iron chloride (FeCl3), freestanding sheet by HSE03 => calculated band-gap energy 2.77 eV